Calculated properties

Q: What does HSE06+D3(BJ) give for ordered Sb₂Te₀.₅Se₂.₅ [Cm]?
A: The theoretical band gap is 0.39 eV.